{"formula": "Hf5Sn3", "sg": "P63/mcm", "xc": "r²SCAN", "formation enthalpy [eV per atom]": -0.43}